Computed values

With r²SCAN, we obtain for an O atom (bonded to 1 In, 1 Ga and 2 Zn; 3.95 Å from the defect) at interstitial H (charge -1; as a hydroxyl; nearest metals Ga at 2.3 Å, Zn at 2.4 Å, Zn at 2.5 Å, Zn at 2.6 Å and Zn at 2.6 Å) in amorphous oxide with a metal composition of In:Ga:Zn = 1:3:6 (remark: not checked against measurements; a learned potential made the glass; metals trap two of the electrons, and in HSE06 such forms are almost never as stable as charge +1; includes a lasting rearrangement of the glass; without the cell's charged background, about 0.2 eV higher per unit of positive charge; with the core hole its sign may differ) an initial-state O 1s binding-energy shift (relative to its element's mean in the defect-free film) of 0.29 eV and an initial-state O 1s binding-energy shift (relative to the same atom without the defect) of 0.09 eV. Calculations on an O atom (bonded to 3 In and 1 Ga; 2.79 Å from the defect) at interstitial H (charge -1; as H on metal; nearest metals In at 1.8 Å, In at 1.9 Å, Ga at 2.8 Å, Ga at 3.0 Å and Ga at 3.7 Å) in non-crystalline In-Ga oxide of metal composition In:Ga = 3:1 with r²SCAN (remark: not checked against measurements; a learned potential made the glass; usually not the lowest form at this charge; without the cell's charged background, about 0.2 eV higher per unit of positive charge; with the core hole its sign may differ) yield an initial-state O 1s binding-energy shift (relative to its element's mean in the defect-free film) of -0.25 eV and an initial-state O 1s binding-energy shift (relative to the same atom without the defect) of 0.04 eV. With r²SCAN, we obtain for an O atom (bonded to 3 In; 2.94 Å from the defect) at an O vacancy holding one H (charge +1; as H on metal; the missing O was bonded to 3 In and 1 Zn; nearest metals Zn at 1.8 Å, In at 2.1 Å, In at 2.4 Å, In at 2.5 Å and Ga at 3.6 Å) in am-InGaZnO4 (remark: not checked against measurements; a learned potential made the glass; without the cell's charged background, about 0.2 eV higher per unit of positive charge; with the core hole its sign may differ) an initial-state O 1s binding-energy shift (relative to its element's mean in the defect-free film) of -0.56 eV and an initial-state O 1s binding-energy shift (relative to the same atom without the defect) of 0.15 eV. With r²SCAN, we obtain for an O atom (bonded to 2 Ga and 1 Zn; to 1 In, 2 Ga and 1 Zn without the defect; 3.99 Å from the defect) at interstitial H (charge +1; as a hydroxyl; nearest metals Ga at 2.2 Å, Ga at 2.5 Å, Ga at 2.7 Å, In at 2.8 Å and Ga at 3.3 Å) in amorphous oxide with a metal composition of In:Ga:Zn = 2:2:1 (remark: not checked against measurements; a learned potential made the glass; without the cell's charged background, about 0.2 eV higher per unit of positive charge; with the core hole its sign may differ) an initial-state O 1s binding-energy shift (relative to its element's mean in the defect-free film) of -0.15 eV and an initial-state O 1s binding-energy shift (relative to the same atom without the defect) of -0.08 eV. With r²SCAN, we obtain for an O atom (bonded to 3 In; 2.94 Å from the defect) at an O vacancy (charge +2; the missing O was bonded to 3 In; nearest metals In at 2.3 Å, In at 2.5 Å, In at 3.0 Å, In at 3.2 Å and In at 3.5 Å) in amorphous oxide with a metal composition of In:Ga:Zn = 10:1:1 (remark: not checked against measurements; a learned potential made the glass; without the cell's charged background, about 0.2 eV higher per unit of positive charge; with the core hole its sign may differ) an initial-state O 1s binding-energy shift (relative to its element's mean in the defect-free film) of 0.41 eV and an initial-state O 1s binding-energy shift (relative to the same atom without the defect) of 0.41 eV. Calculations on an O atom (bonded to 3 Ga; 2.60 Å from the defect) at an O vacancy holding two H (charge +2; as one H on metal and a hydroxyl; the missing O was bonded to 3 Ga; nearest metals Ga at 2.0 Å, Ga at 2.2 Å, Ga at 2.6 Å, Ga at 3.2 Å and Ga at 3.4 Å) in non-crystalline In-Ga oxide of metal composition In:Ga = 1:5 with r²SCAN (remark: not checked against measurements; a learned potential made the glass; without the cell's charged background, about 0.2 eV higher per unit of positive charge; with the core hole its sign may differ) yield an initial-state O 1s binding-energy shift (relative to its element's mean in the defect-free film) of 0.22 eV and an initial-state O 1s binding-energy shift (relative to the same atom without the defect) of 0.03 eV. With r²SCAN, we obtain for an O atom (neighbours Ga at 1.85 Å (which has 4 O), Zn at 2.03 Å (4 O), In at 2.12 Å (5 O); 3.22 Å from the defect) at an O vacancy (charge 0; the missing O was bonded to 3 In; nearest metals In at 1.3 Å, In at 2.2 Å, In at 3.0 Å, Zn at 3.3 Å and In at 3.3 Å) in amorphous oxide with a metal composition of In:Ga:Zn = 5:1:6 (remark: not checked against measurements; a learned potential made the glass; includes a lasting rearrangement of the glass; with the core hole its sign may differ) an initial-state O 1s binding-energy shift (relative to its element's mean in the defect-free film) of -0.19 eV and an initial-state O 1s binding-energy shift (relative to the same atom without the defect) of -0.83 eV. With r²SCAN, we obtain for an O atom (bonded to 1 Ga and 3 Zn; 2.92 Å from the defect) at an O vacancy holding one H (charge -1; as H on metal; the missing O was bonded to 1 Ga and 2 Zn; nearest metals Zn at 1.6 Å, Zn at 1.7 Å, Zn at 2.1 Å, Zn at 2.2 Å and Zn at 3.3 Å) in amorphous oxide with a metal composition of In:Ga:Zn = 1:1:4 (remark: not checked against measurements; a learned potential made the glass; it may ionize in a larger cell; metals trap two of the electrons, and in HSE06 such forms are almost never as stable as charge +1; includes a lasting rearrangement of the glass; without the cell's charged background, about 0.2 eV higher per unit of positive charge; with the core hole its sign may differ) an initial-state O 1s binding-energy shift (relative to its element's mean in the defect-free film) of 0.31 eV and an initial-state O 1s binding-energy shift (relative to the same atom without the defect) of 0.04 eV. With r²SCAN, we obtain for an O atom (bonded to 2 Ga and 2 Zn; 3.95 Å from the defect) at interstitial H (charge -1; as a hydroxyl; nearest metals Ga at 2.4 Å, Ga at 2.4 Å, Ga at 2.5 Å, Ga at 2.5 Å and Ga at 2.6 Å) in non-crystalline Ga-Zn oxide of metal composition Ga:Zn = 2:1 (remark: not checked against measurements; a learned potential made the glass; metals trap two of the electrons, and in HSE06 such forms are almost never as stable as charge +1; without the cell's charged background, about 0.2 eV higher per unit of positive charge; with the core hole its sign may differ) an initial-state O 1s binding-energy shift (relative to its element's mean in the defect-free film) of 0.06 eV and an initial-state O 1s binding-energy shift (relative to the same atom without the defect) of -0.64 eV. With r²SCAN, we obtain for an O atom (bonded to 4 In; 3.28 Å from the defect) at an O vacancy holding one H (charge +1; as H on metal; the missing O was bonded to 4 In; nearest metals In at 1.8 Å, In at 2.6 Å, In at 2.6 Å, In at 3.6 Å and In at 3.6 Å) in amorphous In2O3 (remark: not checked against measurements; a learned potential made the glass; includes a lasting rearrangement of the glass; without the cell's charged background, about 0.2 eV higher per unit of positive charge; with the core hole its sign may differ) an initial-state O 1s binding-energy shift (relative to its element's mean in the defect-free film) of 0.04 eV and an initial-state O 1s binding-energy shift (relative to the same atom without the defect) of 0.18 eV. With r²SCAN, we obtain for an O atom (bonded to 2 Ga and 1 Zn; to 2 Ga and 2 Zn without the defect; 3.10 Å from the defect) at an O vacancy (charge 0; the missing O was bonded to 1 In, 1 Ga and 2 Zn; nearest metals Ga at 1.7 Å, Zn at 1.9 Å, Zn at 2.0 Å, In at 2.9 Å and Ga at 3.2 Å) in amorphous oxide with a metal composition of In:Ga:Zn = 4:2:3 (remark: not checked against measurements; a learned potential made the glass; with the core hole its sign may differ) an initial-state O 1s binding-energy shift (relative to its element's mean in the defect-free film) of 0.68 eV and an initial-state O 1s binding-energy shift (relative to the same atom without the defect) of -0.11 eV. Calculations on an O atom (bonded to 2 In, 1 Ga and 1 Zn; 3.32 Å from the defect) at an O vacancy holding one H (charge +1; as H on metal; the missing O was bonded to 1 In and 2 Ga; nearest metals Ga at 1.8 Å, In at 2.0 Å, Ga at 2.7 Å, Zn at 3.2 Å and In at 3.3 Å) in amorphous In-Ga-Zn oxide (In:Ga:Zn = 2:1:1) with r²SCAN (remark: not checked against measurements; a learned potential made the glass; without the cell's charged background, about 0.2 eV higher per unit of positive charge; with the core hole its sign may differ) yield an initial-state O 1s binding-energy shift (relative to its element's mean in the defect-free film) of -0.02 eV and an initial-state O 1s binding-energy shift (relative to the same atom without the defect) of 0.09 eV. Calculations on an O atom (bonded to 3 Ga; 2.74 Å from the defect) at an O vacancy (charge 0; the missing O was bonded to 1 In and 2 Ga; nearest metals Ga at 1.6 Å, In at 1.6 Å, Ga at 2.7 Å, Ga at 3.0 Å and In at 3.2 Å) in non-crystalline In-Ga oxide of metal composition In:Ga = 1:1 with r²SCAN (remark: not checked against measurements; a learned potential made the glass; with the core hole its sign may differ) yield an initial-state O 1s binding-energy shift (relative to its element's mean in the defect-free film) of -0.22 eV and an initial-state O 1s binding-energy shift (relative to the same atom without the defect) of -0.06 eV. With r²SCAN, we obtain for an O atom (bonded to 1 In and 2 Ga; 3.57 Å from the defect) at an O vacancy (charge 0; the missing O was bonded to 1 In and 2 Ga; nearest metals In at 1.6 Å, Ga at 1.7 Å, Ga at 2.9 Å, In at 3.1 Å and Zn at 3.4 Å) in amorphous oxide with a metal composition of In:Ga:Zn = 1:2:1 (remark: not checked against measurements; a learned potential made the glass; includes a lasting rearrangement of the glass; with the core hole its sign may differ) an initial-state O 1s binding-energy shift (relative to its element's mean in the defect-free film) of 0.49 eV and an initial-state O 1s binding-energy shift (relative to the same atom without the defect) of -0.21 eV. With r²SCAN, we obtain for an O atom (bonded to 3 Ga; 3.98 Å from the defect) at an O vacancy (charge +2; the missing O was bonded to 3 Ga; nearest metals Ga at 2.6 Å, Ga at 2.8 Å, Ga at 2.8 Å, Ga at 3.0 Å and Ga at 3.2 Å) in am-Ga2O3 (remark: not checked against measurements; a learned potential made the glass; without the cell's charged background, about 0.2 eV higher per unit of positive charge; with the core hole its sign may differ) an initial-state O 1s binding-energy shift (relative to its element's mean in the defect-free film) of 0.17 eV and an initial-state O 1s binding-energy shift (relative to the same atom without the defect) of 0.05 eV. Calculations on an O atom (bonded to 3 In and 1 Zn; 2.80 Å from the defect) at an O vacancy holding two H (charge +2; as one H on metal and a hydroxyl; the missing O was bonded to 3 In; nearest metals In at 1.8 Å, In at 2.5 Å, In at 2.7 Å, Zn at 3.3 Å and In at 3.5 Å) in amorphous oxide with a metal composition of In:Ga:Zn = 3:1:1 with r²SCAN (remark: not checked against measurements; a learned potential made the glass; without the cell's charged background, about 0.2 eV higher per unit of positive charge; with the core hole its sign may differ) yield an initial-state O 1s binding-energy shift (relative to its element's mean in the defect-free film) of -0.11 eV and an initial-state O 1s binding-energy shift (relative to the same atom without the defect) of -0.04 eV.